Computed values

When Cl2 In1 O2 Tl1 (space group P21/m) is calculated with r2SCAN+rVV10, the energy of formation is -1.30 eV/atom.